Simulation summary

* Cm(OH)3 (space group P63/m, #176): HSE06 theoretical band gap 4.9 eV
* La2SnS5 (space group Pbam, #55): GW (G₀W₀@HSE06) theoretical band gap 0.9 eV